amorphous SiO2 with 4.1 OH per 100 Å² of surface, diethyl disulfide adsorbed, surface cell area 1.45 nm²
functional: r2SCAN+rVV10
remark: one patch of a glass that a learned potential made; the slab has a lower form
change in the cell's dipole moment on adsorption (positive if its positive end points outward): 0.05 e Å
zero-point correction to the adsorption energy: 0.03 eV
harmonic entropy of adsorption (250 °C, 1 bar): -169 J/(mol K)

SiH3(NMe2) adsorbed on bare rutile TiO2(110), coverage 0.87 per nm², intact
functional: ωB97M-V//r2SCAN+rVV10
remark: not checked against measurements; depends on the slab's thickness; at best metastable, as a reacted form is lower in r2SCAN+rVV10
adsorption energy (negative if bound): -1.31 eV

Ag2Te2O7 (Imma), crystal structure from r2SCAN, cell edges a, c, b in order of increasing length
functional: r2SCAN
remark: its Fermi surface is small, so slight doping could change this greatly; it has a gap, or nearly one, in some functional, so may be no metal
mean Fermi velocity: 1.88 ×10⁵ m/s

hydroxylated monoclinic HfO2(-111) surface (2.3 terminal OH/nm², 2.3 bridging OH/nm²), C atom (in C2H7HfO3; bonded to 3 H and O; one of 2 alike) of the adsorbed product of the step O-Hf(OMe)3* + H2O → O-Hf(OH)(OMe)2* + MeOH (earlier: Hf(OMe)4 monomer binds at O-H and loses OMe as MeOH), surface coverage 0.76 nm⁻²
functional: PBEsol ΔSCF on r2SCAN+rVV10 geometries
remark: not checked against measurements; the product may have lower forms
core-level C 1s binding-energy shift (relative to C bonded to 3 H and O in gaseous Hf(OMe)4): -0.78 eV

Si2CN4 (Aea2), boron substitutional on nitrogen, Wyckoff site 8b, CN = 1 (C), d_avg = 1.21 Å, elemental reservoirs
functional: HSE06
remark: not checked against measurements
formation energy with Fermi level at valence band top (charge -2): 12.31 eV

gas-phase reaction CoCp(CO)(N2) → CoCp(CO) + N2
functional: a collision-limit estimate on PBE0-D3(BJ)
remark: not checked against measurements; a ground state's spin is unsure; at the collision or kT/h limit
log10 of an upper bound on the high-pressure rate constant in s⁻¹ (200 °C): 13.0
log10 of an upper bound on the high-pressure rate constant in s⁻¹ (300 °C): 13.1
log10 of an upper bound on the high-pressure rate constant in s⁻¹ (400 °C): 13.1

zinc oxide (ZnO), magnesium–hydrogen complex (Mg_Zn–H_i), charge +1, Cs symmetry, local vibrational mode: the highest of 7 found about its light atoms, mainly a stretch of O-H
functional: r2SCAN
anharmonic fundamental wavenumber (along this mode alone): 3510 cm-1
anharmonic first-overtone wavenumber: 6833 cm-1
anharmonic fundamental wavenumber (with D in place of H): 2589 cm-1
anharmonic H/D wavenumber ratio: 1.356
anharmonic change of the wavenumber (from the harmonic one): -4.9 %

amorphous phase of In-Ga-Zn-O with 10:1:1 cation stoichiometry, O atom (neighbours In at 2.11 Å (which has 5 O), In at 2.23 Å (4 O), In at 2.25 Å (5 O), In at 2.34 Å (5 O); 2.09 Å from the defect) at an O vacancy (charge +2; the missing O was bonded to 4 In; nearest metals In at 2.1 Å, In at 2.3 Å, In at 2.7 Å, In at 2.9 Å and In at 3.2 Å), broadened by 1 eV, energy scale aligned to the experimental peak of ZnO
functional: LAK with a full core hole on r2SCAN geometries
remark: such values missed their lab check; a learned potential made the glass
onset of the O K-edge absorption (where the cross-section reaches 0.25 Mb): 531.28 eV
centroid of the O K-edge absorption (over 528 to 548 eV): 538.19 eV
peak energy of the O K-edge absorption (1st of 4 peaks): 532.7 eV
peak energy of the O K-edge absorption (2nd of 4 peaks): 536.0 eV
peak energy of the O K-edge absorption (3rd of 4 peaks): 538.0 eV
peak energy of the O K-edge absorption (4th of 4 peaks): 541.9 eV

gaseous GaCl2(OtBu), name: (tert-butoxo)dichlorogallium
functional: ωB97X-D3(BJ)
shortest Ga-Cl distance (center to ligand): 2.113 Å
longest Ga-Cl distance (center to ligand): 2.124 Å
Ga-O distance: 1.754 Å
Cl-Ga-Cl angle: 117 degrees
smallest Cl-Ga-O angle: 116 degrees
largest Cl-Ga-O angle: 126 degrees

wurtzite GaN with Sc on 16.7% of the cation sites, (0001) film at +1% biaxial strain, one quasi-random Ga40Sc8N48 cell, single domain
functional: r2SCAN+rVV10
clamped-ion piezoelectric constant e33: -0.84 C/m²
internal-strain part of the piezoelectric constant e33: 2.28 C/m²
clamped-ion elastic constant C33: 394 GPa

CHCO* → CHC* + O* on Rh(111) precovered with 6.0 CH3C/nm², supercell area of 1.01 nm²
functional: r2SCAN+rVV10//rev-vdW-DF2
remark: not checked against measurements; the slab's lower magnetic state isn't used
reaction energy (each species adsorbed separately): 0.79 eV

surface reaction CHC_ads → CH_ads + C_ads over Mo(321)
functional: RPBE//rev-vdW-DF2
remark: not checked against measurements
reaction energy (each species adsorbed separately): 0.32 eV

clean monoclinic WO3(001), ordered monolayer of the thiol C10H5F17S (R-SH → RS* + H*, R = 1H,1H,2H,2H-perfluorodecyl, H* on a surface anion)
functional: r2SCAN+rVV10 on rev-vdW-DF2 geometries
remark: not checked against measurements; a small difference, which magnifies errors; at one density or more, protons moved, so the layer isn't quite the equation's product
reaction energy per added molecule (on going from 1.84 to 3.69 per nm², negative if favourable): -1.8 eV

H/4H-SiC(0001) at a coverage of one H on every surface Si site, etch step (*C)3SiH + HF(g) + H2O(g) → (*C)3SiF + H2(g) + H2O(g) (HF replacing H, with H2O as the proton's relay), cell area 0.98 nm²
functional: transition-state theory on rev-vdW-DF2//r2SCAN+rVV10
remark: r2SCAN+rVV10 missed its lab check on barriers; on the hexagonally stacked one of this polytype's two terraces
log10 of the rate constant of crossing the barrier in s⁻¹ (from the adsorbed state, 25 °C): -12.4
log10 of the rate constant of crossing the barrier in s⁻¹ (from the adsorbed state, 250 °C): -2.8
log10 of the rate constant of crossing the barrier in s⁻¹ (from the adsorbed state, 600 °C): 2.1

amorphous phase of In-Ga-Zn-O with 4:2:3 cation stoichiometry, O atom (neighbours Ga at 1.89 Å (which has 5 O), In at 2.15 Å (4 O), In at 2.22 Å (6 O); 3.09 Å from the defect) at an O vacancy (charge +1; the missing O was bonded to 1 In, 1 Ga and 1 Zn; nearest metals Ga at 1.7 Å, In at 2.0 Å, Zn at 2.3 Å, In at 3.2 Å and Zn at 3.4 Å)
functional: r2SCAN
remark: not checked against measurements; a learned potential made the glass; this form is never the stable one in HSE06
isotropic ¹⁷O hyperfine coupling: -47.7 MHz
principal ¹⁷O hyperfine value (smallest in size): -31.2 MHz
principal ¹⁷O hyperfine value (middle in size): -31.2 MHz
principal ¹⁷O hyperfine value (largest in size): -80.6 MHz

wurtzite Al0.75Sc0.25N with Y on 8.33% of the cation sites, stress-free, one quasi-random Al32Sc12Y4N48 cell
functional: HSE06
longitudinal sound speed along c at open circuit: 8.70 km/s

Si3N4-on-GaN heterostructure with (1-100) substrate orientation, Si atom (bonded to 4 N at 1.70 to 1.79 Å; 0.9 Å into the amorphous Si3N4 from the interface) in a stack
functional: PBEsol ΔSCF on HSE06 geometries
remark: atoms' shifts narrowly missed their lab check; one small model of the interface; the frozen core made Si's shifts 12% too large in test molecules
core-level Si 2p binding-energy shift (relative to the mean line inside the amorphous Si3N4): -0.20 eV
initial-state part of the Si 2p shift (relative to the mean line inside the amorphous Si3N4): -0.15 eV
final-state (screening) part of the Si 2p shift (relative to the mean line inside the amorphous Si3N4): -0.05 eV

gas-phase reaction Mo(O)Me4 → Mo(O)Me3 + Me
functional: CCSD(T)//PBE0-D3(BJ)
bond dissociation enthalpy at 298 K: 146.7 kJ/mol

InGaZnO4 quenched into the amorphous state at 270 K ps⁻¹, O atom (bonded to 3 In and 1 Zn; 3.85 Å from the defect) at an O vacancy holding one H (charge +1; as H on metal; the missing O was bonded to 1 In and 3 Zn; nearest metals Zn at 1.9 Å, Zn at 2.3 Å, In at 2.6 Å, Zn at 2.9 Å and Ga at 3.2 Å)
functional: LAK on r2SCAN geometries
remark: such values missed their lab check; a learned potential made the glass; includes a lasting rearrangement of the glass
quadrupole coupling C_Q of ¹⁷O: 1.42 MHz

product complex of the gas-phase ligand exchange Ir(acac)(CO)2 + AlH(CH3)2 → IrH(CO)2 + Al(acac)(CH3)2, singlet; acac: acetylacetonate
functional: ωB97M-V//ωB97X-D3(BJ)
remark: not checked against measurements
enthalpy at 298 K relative to the separated reactants: -198.7 kJ/mol

(2×1) phase of Cl-covered Ge(001), reaction SiH4(g) + Cl* → H* + SiH3Cl(g) (exchange with a surface group; the two bonds swap partners) at a surface Ge atom, 2.56 nm² supercell
functional: transition-state theory on ωB97M-V//r2SCAN+rVV10
remark: not checked against measurements
log10 of the rate of crossing the barrier in s⁻¹ (from the gas at 1 Torr, per free site, 300 °C): -7.2
log10 of the rate of crossing the barrier in s⁻¹ (from the gas at 1 Torr, per free site, 400 °C): -5.6
log10 of the rate of crossing the barrier in s⁻¹ (from the gas at 1 Torr, per free site, 500 °C): -4.5

1,2,4-triazole adsorbed on amorphous Si2N2O with 1.7 NH2, 3.4 OH and 3.4 NH per nm², molecular adsorption, coverage 0.85 nm⁻²
functional: ωB97M-V//r2SCAN+rVV10
remark: not checked against measurements; one small patch, and a learned potential made the glass; the surface is metastable, as it has a lower form
adsorption energy (negative if bound): -0.82 eV

As dangling bond (backed by one Al, one Ga and one In) near the interface of Al2O3 on As-terminated In0.5Ga0.5As(001), 1.0 Å into the In0.5Ga0.5As from interface 2, the lower As-terminated (001) face of In0.5Ga0.5As against Al2O3, total charge 0, reaction: As-H + HF → As-F + H2
functional: r2SCAN
remark: one path at one site in one model; an end point may not be fully relaxed; the path dips below its start; not checked against measurements
reaction energy (final less initial state): 0.89 eV

gas-phase reaction SiMe3(OMe) + HF → SiMe2F(OMe) + CH4
functional: transition-state theory on ωB97M-V//PBE0-D3(BJ)
remark: not checked against measurements; the barrier from the reactants' complex may be much higher
log10 of the rate per molecule in s⁻¹ under 100 Pa of the co-reactant (200 °C): -11.6
log10 of the rate per molecule in s⁻¹ under 100 Pa of the co-reactant (300 °C): -9.2
log10 of the rate per molecule in s⁻¹ under 100 Pa of the co-reactant (400 °C): -7.4

nickel silicide (NiSi2), densely packed, square-faceted A step on the (111) facet, CaF2-type, no reconstruction, vicinal (112) with 8.8 Å wide terraces ending in a complete Si-Ni-Si trilayer, step one trilayer high, 2nd-lowest-energy edge (PBEsol, mid-range μ), minimum edge CN = 5 on Si, +1 Si per period vs. bulk plus terraces, at the Si site with CN = 8 (r_cut = 2.80 Å)
functional: PBEsol
outward displacement from the bulk site (normal to the vicinal surface): 0.10 Å
mean change in its bond lengths from the bulk: 0.7 %

B-Ta2O5, lead substitutional on tantalum
functional: r2SCAN with HSE06 band edges
remark: spin-orbit coupling matters here, and is left out; the host's gap is unsure; the carriers probably lie mostly on the host's atoms; this method missed its lab check
transition level above valence band (-1/-3): 3.29 eV
transition level below conduction band (-1/-3): 1.45 eV

polar orthorhombic (Pca21) Hf0.5Zr0.5O2 with Sc on 12.5% of the cation sites and compensating vacancies on 3.12% of the O sites, stress-free, one quasi-random Hf14Zr14Sc4O62 cell, uniform polarization reversal with the polar and spacer layers swapping roles
functional: r2SCAN+rVV10
remark: not checked against measurements
switching barrier: 38.5 meV per formula unit
energy of the reversed state relative to the start, with the dopants left in place: 28.2 meV per formula unit
spontaneous polarization (half the charge switched along c): 40.6 μC/cm²

bare Ru(0001), reaction Hf(NMe2)4 → C8H23HfN4* + H* (by C-H scission; Hf(NMe2)4 = tetrakis(dimethylamido)hafnium) at a full inhibitor layer of butylphosphonic acid (bound by BuPO3H2 → PC4H10O3* + ½ H2; 5.7 per nm²), 1.57 nm² cell, gas at 10 Pa
functional: transition-state theory on rev-vdW-DF2//r2SCAN+rVV10
remark: not checked against measurements; a surface atom is drawn up, over an unknown barrier; from a constrained structure, not a true saddle; its electronic state is in doubt; the final products' energy is unknown; the reference layer relaxed to a lower form; with estimated vibrations
log10 of the net rate per site in s⁻¹, ignoring competing reactions (150 °C): -104.7
log10 of the net rate per site in s⁻¹, ignoring competing reactions (250 °C): -86.0
log10 of the net rate per site in s⁻¹, ignoring competing reactions (350 °C): -73.2

Σ13 (31-40) twin boundary in WC-type TaN
functional: PBEsol
remark: not checked against measurements; a lower structure may exist
work of separation: 4.67 J/m²

gas-phase dissociative ionization e⁻ + SbMe2(SMe) → SbMe2⁺ + SMe + 2 e⁻
functional: CCSD(T)//ωB97X-D3(BJ)
remark: not checked against measurements
thermochemical threshold energy at 0 K: 10.03 eV

O atom elimination from Mo(O)H upon gas-phase electron capture to leave the MoH⁻ anion
functional: ωB97M-V//ωB97X-D3(BJ)
remark: not checked against measurements; a ground state's spin is unsure
thermochemical threshold energy at 0 K: 5.27 eV

gaseous Ga(allyl)Me2
functional: PBE0-D3(BJ)
dipole moment: 0.63 D
HOMO energy: -6.39 eV
theoretical HOMO-LUMO gap: 5.79 eV
zero-point energy: 370.2 kJ/mol
standard entropy at 298 K: 420 J/(mol K)
harmonic wavenumber of the strongest infrared band: 775 cm-1